Simulation summary

| Crystal | Symmetry | Case | Functional | Remark | Result |
|---|---|---|---|---|---|
| YVAs2 | P4/mmm | -1.5% biaxial strain in the (001) plane | DFT-LDA | - | density of states within about 0.4 eV of the Fermi level 0.759 states/eV per atom; largest spin moment on one atom 2.207 μB |
| HfZrMo2O8 | C222 | - | DFT (r2SCAN) | - | density of states within about 0.4 eV of the Fermi level 0.248 states/eV per atom; spin polarisation near the Fermi level 94.11 %; largest spin moment on one atom 1.818 μB |
| TiV3O8 | C2/m | +0.75% shear strain between [100] and [010] | MS2 | - | density of states within about 0.4 eV of the Fermi level 0.234 states/eV per atom; spin polarisation near the Fermi level 98.67 %; largest spin moment on one atom 0.994 μB |
| cubic TiNbC$_2$ | Fd$\bar{3}$m | - | DFT (PBEsol) | - | density of states within about 0.4 eV of the Fermi level 0.314 states/eV per atom; energy relative to the R-3m order 0.089 meV/atom |
| tetragonal WSe$_3$ | P$\bar{4}$2$_1$m | - | DFT (r2SCAN) | - | density of states within about 0.4 eV of the Fermi level 0.578 states/eV per atom |
| Ti4CrMoN6 | C2/m | +2.4% uniaxial strain along [100] | DFT (PBEsol) | - | density of states within about 0.4 eV of the Fermi level 0.462 states/eV per atom; spin polarisation near the Fermi level 6.12 %; largest spin moment on one atom 1.841 μB; energy relative to the unstrained cell 6.136 meV/atom; uniaxial stress, positive in tension 8.672 GPa |
| monoclinic WMo$_5$N$_6$ | C2/m | - | DFT (r2SCAN) | - | density of states within about 0.4 eV of the Fermi level 0.464 states/eV per atom |
| triclinic ordered PtSe$_{0.5}$Te$_{1.5}$ | P$\bar{1}$ | - | WC | doubtful | density of states within about 0.4 eV of the Fermi level 0.352 states/eV per atom |
| trigonal CoPtAl$_2$ | P3m1 | - | DFT (PBE) | - | density of states within about 0.4 eV of the Fermi level 0.646 states/eV per atom; spin polarisation near the Fermi level -30.68 %; largest spin moment on one atom 1.872 μB |
| CaMnN2 | P63/mmc | no spin | DFT (PBE) | - | density of states within about 0.4 eV of the Fermi level 0.991 states/eV per atom |
| monoclinic ordered PtGe$_{0.375}$Si$_{0.625}$ | Pm | - | DFT-LDA | - | density of states within about 0.4 eV of the Fermi level 0.252 states/eV per atom |
| Mo4S3Te5 | Pm | +1.5% biaxial strain in the (001) plane | vdW-DF-cx | - | density of states within about 0.4 eV of the Fermi level 0.387 states/eV per atom |
| monoclinic ordered Hf$_{0.5}$Ti$_{0.5}$TaSi$_4$ | Pm | (001) biaxial strain, ε$_∥$ = -3.6%, ε$_⊥$ = 0 | DFT (PBEsol) | - | density of states within about 0.4 eV of the Fermi level 0.382 states/eV per atom |
| monoclinic ordered Ta$_{0.5}$Nb$_{0.5}$W | C2/m | ordered, space group C2/m, 44% unlike pairs | SCAN | - | density of states within about 0.4 eV of the Fermi level 0.688 states/eV per atom |
| TaW2SnS8 | Pmm2 | - | PBE+D3(BJ) | - | density of states within about 0.4 eV of the Fermi level 0.352 states/eV per atom |
| monoclinic Hf$_4$CN$_3$ | C2/m | ordered, space group C2/m, 38% unlike pairs | DFT (r2SCAN) | - | density of states within about 0.4 eV of the Fermi level 0.242 states/eV per atom; energy relative to the C2/m order with 46% unlike pairs 8.177 meV/atom |